Calculated properties

Compound  Space group  System  Method  Remark  Result
substrate-free HfO$_2$ film with a thickness of 8 cation layers, cut parallel to the (101) plane of the polar Pca21 crystal  -  polar axis along c, 4 H$_2$O adsorbed on each surface per 36 Å² cell  one-shot HSE06 on r2SCAN+rVV10 orbitals and geometries  not checked against measurements; it may have no barrier to the lower form; some molecules are loosely bound and turn easily; sensitive to the arrangement of H; only metastable; the k-mesh can miss a band edge  ionisation energy (polarization's positive face) 5.41 eV; ionisation energy (polarization's negative face) 7.66 eV; electron affinity (polarization's positive face) 1.06 eV; electron affinity (polarization's negative face) 3.31 eV; theoretical band gap (counting any surface states) 4.35 eV
I elimination from adsorbed cyclo[CH(SiI$_3$)CHCHCHCH] to adsorbed cyclo[CH(SiI$_2$)CHCHCHCH] plus adsorbed I on the Si-terminated TaSi$_2$(10$\bar{1}$2) surface  -  -  RPBE//rev-vdW-DF2  -  energy of the transition state relative to the gas-phase reactant 1.41 eV
decomposition of surface-bound MoO$_2$Cl$_2$ to surface-bound MoO$_2$Cl and chlorine adatom on Mo(110)  -  -  r2SCAN+rVV10//rev-vdW-DF2  this method puts whole depositions too far uphill  reaction energy (each species adsorbed separately) -0.42 eV
gas-phase dissociation TiCpBr⁻ → TiBr + Cp⁻  -  -  ωB97M-V//ωB97X-D3(BJ)  not checked against measurements; a ground state's spin is unsure  dissociation energy at 0 K 3.38 eV
a-In–Ga–Zn–O with cation ratio In:Ga:Zn = 1:1:4  -  O atom (neighbours Ga at 1.94 Å (which has 5 O), Zn at 2.00 Å (4 O), Zn at 2.11 Å (5 O), In at 2.11 Å (5 O)), non-defective cell, melt-quench realization 1, spectrum broadened by 1 eV, photon energies calibrated using the experimental ZnO peak  LAK with a full core hole on r2SCAN geometries  such values missed their lab check; a learned potential made the glass  onset of the O K-edge absorption (where the cross-section reaches 0.25 Mb) 531.89 eV; centroid of the O K-edge absorption (over 528 to 548 eV) 538.70 eV; peak energy of the O K-edge absorption (1st of 2 peaks) 535.7 eV; peak energy of the O K-edge absorption (2nd of 2 peaks) 538.1 eV
single Zn atom on freestanding pristine monolayer NbS$_2$ in the 1H phase  -  -  RPBE on rev-vdW-DF2 geometries  not checked against measurements  barrier to pass through the sheet from where it lands 3.27 eV
two-step (AB) thermal ALD of Rh on single-crystal Rh(111), A = Rh(CH$_2$CHCH$_2$)$_3$, B = N$_2$O  -  doses: 10 Pa for 2 s then 100 Pa for 10 s, with 5 s purges  a mean-field microkinetic model on rev-vdW-DF2 (worse than guessing on published processes)  this model missed its lab check; the model has no sink for the precursor's carbon, so any that stays limits growth; no sign that the precursor is stable; the precursor may go on decomposing, so the real window may end far lower; the film may be impure  highest temperature of the ALD window (scanned from 50 to 400 °C) 400 °C
the gas-phase dissociation PdMe2⁻ → PdMe⁻ + CH3  -  -  ωB97M-V//ωB97X-D3(BJ)  not checked against measurements  dissociation energy at 0 K 1.98 eV
rutile cell of 16 TiO$_2$ formula units with 2 Ti replaced with Al and 1 O atom removed  -  most stable candidate in the search, +2% biaxially strained (001) layer with Cm symmetry, rutile prototype axes with b ≥ a  DFT-PBEsol  not checked against measurements; the rutile cell can't hold a distortion that may lower it  lattice constant a 4.672 Å; lattice constant b 4.672 Å; lattice constant c 2.901 Å; volume per formula unit 31.65 Å³; largest deviation of a cell angle from 90° 1.1 degrees
amorphous In-Ga oxide (In:Ga = 1:2)  -  O atom (neighbours Ga at 1.86 Å (which has 4 O), Ga at 1.88 Å (5 O), In at 2.14 Å (5 O); 2.71 Å from the defect) at an O vacancy (charge +1; the missing O was bonded to 2 In and 1 Ga; nearest metals Ga at 1.7 Å, In at 2.0 Å, In at 2.3 Å, Ga at 3.4 Å and Ga at 3.4 Å)  HSE06 on r2SCAN geometries  a learned potential made the glass; this form is never the stable one in HSE06  net s spin on the atom (in its PAW sphere) 0.007 electrons; net p spin on the atom (in its PAW sphere) 0.036 electrons
theta-TaN  P-6m2  -  RPBE  not checked against measurements  ballistic conductance per area (across the (0001) plane) 0.0278 ×10¹⁵ S/m²; ballistic conductance per area (across the (10-10) plane) 0.0405 ×10¹⁵ S/m²; ballistic conductance per area (across the (11-20) plane) 0.0406 ×10¹⁵ S/m²; ballistic conductance per area (across the (10-11) plane) 0.0360 ×10¹⁵ S/m²; ballistic conductance per area (mean over all planes) 0.0368 ×10¹⁵ S/m²
NH$_2$/NH-terminated amorphous Si$_3$N$_4$ (4.3 NH$_2$/nm², 4.3 NH/nm²)  -  reaction Mo(CO)6 → Mo(CO)5* + CO at a full inhibitor layer of acetic acid (bound by AcOH + NH2* → C2H3O2* + NH3; 4.3 per nm²), less one molecule per cell,, 1.16 nm² periodic slab model  rev-vdW-DF2//r2SCAN+rVV10  not checked against measurements; its edge-sharing tetrahedra may be unusually reactive; one patch of a glass that a learned potential made; the slab has a lower form  transition-state energy (relative to the separated reactants) 0.80 eV; activation barrier (from the adsorbed state) 1.26 eV; shift of the transition-state energy by the inhibitor (inhibited less uninhibited surface, each at its best site) 0.14 eV; reaction energy (from the separated reactants to the adsorbed products) 0.45 eV; reaction energy (from the separated reactants to the separated products) 0.58 eV